Calculations on a Si dangling bond (backed by two Si and one O) near the interface of SiO2 on Si(001) (model 3) (0.8 Å on the silicon side of interface no. 2) with TASK (remark: one site in one model; the same calculation in HSE06 failed its lab check) yield a (+1/0) charge transition level above the Si VBM of 0.33 eV.
Calculations on near-interfacial oxygen vacancy in the Si2N2O/Si(001) system (a-Si2N2O side, 2.8 Å from interface 2, site with 2 Si nearest neighbors) with HISS (remark: one site in one model; the same calculation in HSE06 missed its lab check) yield a (+2/0) charge transition level above the Si VBM of 0.48 eV.
Calculations on an Si2=N• dangling bond near the Si3N4/Si(111) interface (0.8 angstroms inside the Si3N4 (amorphous) from interface 1) with HISS (remark: one site in one model; one charge is only metastable; the glass itself may hold the carrier; a nearby site is lower; a lower state of another sort isn't counted; the same calculation in HSE06 missed its lab check) yield a (+1/0) charge transition level above the Si VBM of -0.63 eV.
With TASK, we obtain for a Si dangling bond (backed by two Si and one O) near the interface of La-doped HfO2/SiO2 on Si(001) (0.4 Å into the Si from interface 4, the lower (001) face of Si against SiO2) (remark: one site in one model; the same calculation in HSE06 failed its lab check) a (0/-1) charge transition level above the Si VBM of 0.81 eV.
With HSE06, we obtain for near-interfacial oxygen vacancy in the HfO2/Si(001) system (d = 0.3 Å into a-HfO2 from interface #1, Si(001) (upper face)/HfO2, site CN = 1 (Hf) + 2 (Si)) (remark: one site in one model; one charge is only metastable; the defect moves or rebonds away from this site; a nearby site is lower; this method missed its lab check) a (+1/0) charge transition level above the Si VBM of -0.54 eV, a depth of the (+1/0) transition level below the Si conduction band edge of 1.66 eV, a thermodynamic charge-state transition energy (+1/0) measured from the valence band top of amorphous HfO2 of 1.65 eV and a (+1/0) charge transition level below the CBM of amorphous HfO2 of 3.91 eV.
With HISS, we obtain for an Si2=N• dangling bond near the Si4O5N2/Si(001) interface (3.7 angstroms inside the Si4O5N2 (amorphous) from interface 2) (remark: one site in one model; the same calculation in HSE06 missed its lab check) a (0/-1) charge transition level above the Si VBM of 0.26 eV.
Calculations on a Si dangling bond back-bonded to three Si atoms near the interface of a Si(001)/SiO2/Hf0.5Zr0.5O2 stack (0.7 Å above the lower Si(001)/SiO2 interface, in the Si, interface 4) with HSE06 (remark: one site in one model; one charge is only metastable; this method failed its lab check) yield a (+1/0) charge transition level above the Si VBM of -0.08 eV, a depth of the (+1/0) transition level below the Si conduction band edge of 1.20 eV, a thermodynamic charge-state transition energy (+1/0) measured from the valence band top of amorphous Hf0.5Zr0.5O2 of 3.21 eV, a (+1/0) charge transition level below the CBM of amorphous Hf0.5Zr0.5O2 of 2.10 eV, a thermodynamic charge-state transition energy (+1/0) measured from the valence band top of amorphous SiO2 of 3.70 eV and a (+1/0) charge transition level below the CBM of amorphous SiO2 of 3.78 eV.